## NiSi2P3, (010) film, about 11 Å thick (on the ordered crystal's own axes), with Sb for the outermost P
rev-vdW-DF2 results
work function: 4.45 eV

## Ge3N4 (germanium nitride) in P31c, neutral nitrogen vacancy (site 4 of 4), supercell of 28 atoms
r2SCAN results
mean outward shift of the defect site's first shell of neighbours: -0.083 Å
largest shift of a host atom: 0.083 Å

## ordered W0.5Mo0.5SeTe in Pm
rev-vdW-DF2 results
volume: 23.4 Å³/atom

## Bi3SbSe6, sheet
TPSS results
remark: doubtful
electron affinity: 4.96 eV